First-principles data

Formula & Space group & Case & Theory & Remark & Result \\
\hline
MnNbAs2 & P-3m1 & on the lattice of MnNbSb2 & GGA-PBE & - & mean NN distance 2.771 Å; average distance from the As site to its 6 nearest neighbors 2.772 Å \\
CoFe & R-3m & - & LDA & doubtful: it includes the strain energy of another functional's geometry & E$_f$ 0.11 eV per atom \\
monoclinic GeSiCSn & Cm & - & LDA & - & atomic volume 17.7 Å³ per atom \\
orthorhombic ZnCdSSe & Pmm2 & (001) biaxial strain, ε = -0.8% & SevenNet-0 (machine-learned potential) & - & atomic volume 24.7 Å³ per atom \\
Cu2AsBr & R3m, No. 160 & - & PBE+D3 & - & E$_f$ -0.02 eV per atom \\
hexagonal Fe$_7$Ge$_4$ & P$\bar{6}$m2 & (11$\bar{2}$0) biaxial strain, ε = -0.5% & GGA-PBE & - & electronic DOS in a window of about ±0.4 eV centered on the Fermi energy 0.835 states/eV per atom; spin polarisation near the Fermi level -32.48 %; largest local magnetic moment (spin contribution) 2.343 Bohr magnetons; strain energy 0.481 meV/atom; mean in-plane stress σ$_∥$ (positive = tensile) -1.261 GPa \\
hexagonal ReZrB$_4$ & P$\bar{6}$m2 & - & GGA-PBE & - & electronic DOS in a window of about ±0.4 eV centered on the Fermi energy 0.291 states/eV per atom \\
CaCdPb & P-62m & -1% uniaxial strain along [1-100] & GGA-PBEsol & - & unit-cell edge length a 7.616 Å; lattice constant c 4.752 Å; theoretical density 7.462 g/cm^3; mean NN distance 3.057 Å; smallest first-neighbour distance of calcium 3.280 Å; longest Ca–neighbour distance in the first coordination sphere 3.951 Å \\
monoclinic Al$_2$Ga$_4$P$_5$As & Cm & (001) biaxial strain, ε$_∥$ = +2%, ε$_⊥$ = 0 & GW (G0W0 from PBE) & - & calculated smallest direct gap 1.972 eV \\
hexagonal ZrSiC$_2$ & P6$_3$mc & (0001) biaxial strain, ε = -3% & GGA-PBEsol & - & unit-cell edge length a 3.186 Å; lattice constant c 11.41 Å; theoretical density 4.746 g/cm^3; mean NN distance 1.953 Å; smallest first-neighbour distance of carbon 1.900 Å; longest C–neighbour distance in the first coordination sphere 2.090 Å \\
tetragonal Ga$_8$CuY$_2$ & P4/mmm & - & r²SCAN & - & atomic volume 18.3 Å³ per atom \\
rhombohedral CoMnS$_2$ & R$\bar{3}$m & uniaxial [0001] strain of +2%, laterally clamped & LDA & - & electronic DOS in a window of about ±0.2 eV centered on the Fermi energy 0.794 states/eV per atom; mean magnitude of the group velocity on the Fermi surface 2.828 10⁵ m/s; spin polarisation near the Fermi level -48.31 %; largest local magnetic moment (spin contribution) 3.715 Bohr magnetons \\